cubic copper (Cu) [Fm3̄m], adsorbed atomic I on the (100) surface, unreconstructed, with the step along [011], on the vicinal (9 -1 1) surface with terraces 11.4 Å wide, one I per 7.6 Å of step / RPBE on rescaled PBEsol geometries (remark: the same calculation in r2SCAN+rVV10 missed its lab check) / binding energy to the step (from its best terrace site to its best step site, positive if it gathers at steps) 0.06 eV / change in the step energy per length (on moving the I from the terrace to the step) -7 meV/Å / log10 of the ratio of its best step site's occupancy to its best terrace site's (dilute Boltzmann estimate at 25 °C) 1.0 / log10 of the ratio of its best step site's occupancy to its best terrace site's (dilute Boltzmann estimate at 200 °C) 0.6 / log10 of the ratio of its best step site's occupancy to its best terrace site's (dilute Boltzmann estimate at 400 °C) 0.4
Al [Fm-3m], solute Ag on the (111) surface, unreconstructed, with the B step (close-packed, with a triangular microfacet), on the vicinal (332) surface with terraces 13.1 Å wide, one Ag per 8.5 Å of step / RPBE on rescaled PBEsol geometries (remark: the same calculation in r2SCAN+rVV10 missed its lab check; sensitive to the k-mesh) / binding energy to the step (from its best terrace site to its best step site, positive if it gathers at steps) 0.28 eV / change in the step energy per length (on moving the Ag from the terrace to the step) -33 meV/Å / log10 of the ratio of its best step site's occupancy to its best terrace site's (dilute Boltzmann estimate at 25 °C) 4.8 / log10 of the ratio of its best step site's occupancy to its best terrace site's (dilute Boltzmann estimate at 200 °C) 3.0 / log10 of the ratio of its best step site's occupancy to its best terrace site's (dilute Boltzmann estimate at 400 °C) 2.1
cubic nickel monoaluminide (NiAl) [Pm3̄m], adsorbed atomic O on the (110) surface, unreconstructed, with the step along [1-11], on the vicinal (5 4 -1) surface with terraces 10.5 Å wide, one O per 9.9 Å of step / r²SCAN+rVV10 on rescaled PBEsol geometries (remark: this method missed its lab check) / binding energy to the step (from its best terrace site to its best step site, positive if it gathers at steps) 0.29 eV / change in the step energy per length (on moving the O from the terrace to the step) -29 meV/Å / log10 of the ratio of its best step site's occupancy to its best terrace site's (dilute Boltzmann estimate at 25 °C) 4.9 / log10 of the ratio of its best step site's occupancy to its best terrace site's (dilute Boltzmann estimate at 200 °C) 3.1 / log10 of the ratio of its best step site's occupancy to its best terrace site's (dilute Boltzmann estimate at 400 °C) 2.2